Computed values

| formula | space group | case | method | remark | result |
|---|---|---|---|---|---|
| zinc-blende boron phosphide | F-43m, #216 | applied [110]–[001] shear of +1.12% | r2SCAN+D4 | - | direction-averaged hole mass m_h (harmonic mean) 0.267 m₀; strain energy E_s 0.906 meV atom⁻¹; tangential stress 2.273 GPa |
| hexagonal Mo2AsN | P-6m2, #187 | - | r2SCAN | - | B_0 256 GPa |
| rhombohedral ordered Cd0.5Zn0.5S | R3m, #160 | - | PET-MAD-S 1.6 (machine-learned potential) | - | lowest Γ-point phonon frequency excluding acoustic modes (imaginary reported as negative) 52.94 cm⁻¹ |
| beta-LiAl | Fd-3m | +3% uniaxial strain along [111] | PBE | - | mean density of states in a window of roughly ±0.2 eV centred on E_F 0.178 states/eV per atom; mean Fermi speed 5.780 10⁵ m/s |
| rhombohedral sodium azide | - | uniaxially strained by +2% along [11-20] | PBEsol | doubtful: the cells may differ in a second way, such as a distortion that only some of them made, so their differences needn't come from the stated change | effective mass of electrons 1.05 m₀ |
| beta-tin | - | biaxially strained by +0.8% in the (001) plane | PBE+D3(BJ) | - | resistivity–mean free path product in the basal plane 7.952 10⁻¹⁶ Ω m²; ρ_0 × λ (∥ c) 9.171 10⁻¹⁶ Ω m²; mean biaxial stress (tension positive) 0.583 GPa |
| VZn3 | Pm-3m | at 4 GPa | PBEsol | - | B_0 154 GPa |
| rhombohedral YOF | R-3m | - | PET-OMAD-S (machine-learned potential) | - | stiffness matrix element C44 73.37 GPa; isotropic Poisson ratio (VRH) 0.304; aggregate compressional wave velocity V_P 6.421 km/s; speed of sound (shear waves, polycrystal) 3.407 km/s; elastic Debye temperature θ_D 483.6 K |